DFT results

At the r²SCAN level, AuPtAgO2 [No. 10] shows a formation enthalpy of -0.4 eV per atom.